1. hydroxylated m-HfO₂(1̄11) with terminal and bridging OH coverages of 2.3 and 2.3 nm⁻², surface Hf atom (bonded to 7 O; 1.8 Å below the adsorbate-free surface's top heavy atom) beside reacted acetic acid (split into C2H3O2 (on Hf) and H (on O)), adsorbate coverage of 0.76 per nm²: r2SCAN ΔSCF on r2SCAN+rVV10 geometries (remark: its lab check passed, but had no case like this; other products may be lower; less sure for a transition metal in a compound) Hf 4f7/2 relative binding energy (substrate line set to zero) 0.18 eV, initial-state component of the Hf 4f7/2 binding energy shift with respect to the substrate line 0.07 eV, final-state relaxation term in BE(Hf 4f7/2) − BE(substrate Hf 4f7/2) 0.11 eV
2. α-quartz SiO₂(0001) with a geminal silanol surface concentration of 9.7 × 10¹⁴ cm⁻², Hf atom (in Cl3Hf; bonded to 3 Cl, and to 2 O of the surface) of the adsorbed product of the step O-H* + HfCl4 → O-HfCl3* + HCl, adsorbate coverage of 0.70 per nm²: PBEsol ΔSCF on r2SCAN+rVV10 geometries (remark: not checked against measurements; the product may have lower forms; less sure for a transition metal in a compound) hafnium 4f7/2 core-electron binding energy shift (ΔCEBE) from Hf bonded to 4 Cl in gaseous HfCl₄ -1.19 eV